* WMoTe4 (space group No. 8), sheet, 2 layers: revPBE (remark: doubtful) conduction band minimum below the vacuum level 3.58 eV
* Si6C3SnGe2 (space group No. 8): GGA-PBE empirical Vickers hardness estimate 10.91 GPa, isotropic aggregate V_P 7.158 km/s, polycrystalline shear wave velocity 4.336 km/s, θ_D from the mean sound velocity 556.3 K